Computed values

Compound & Case & Theory & Result \\
\hline
one Y atom on free-standing graphene with a trivacancy & where it lands & r2SCAN+rVV10 & net Bader charge of Y 1.88 e; Hirshfeld moment on Y 0.05 μ_B; spin moment of the whole cell (N↑ − N↓) 1 μ_B; nearest-neighbor Y–C distance 2.25 Å \\
cubic Y2O3 & vacancy–N complex (V_O–N_O), charge +1 & r²SCAN & QTAIM charge of a single Y atom 1.8 Å away from the defect centre 2.05 e; q_Bader(Y) averaged over 2 atoms 3.0 Å from the defect center 2.17 e; q_Bader(Y) averaged over 2 atoms 3.1 Å from the defect center 2.16 e; QTAIM charge of a single O atom 3.3 Å away from the defect centre -1.48 e; QTAIM charge of a single O atom 3.4 Å away from the defect centre -1.48 e; q_Bader(O) averaged over 2 atoms 3.6 Å from the defect center -1.45 e \\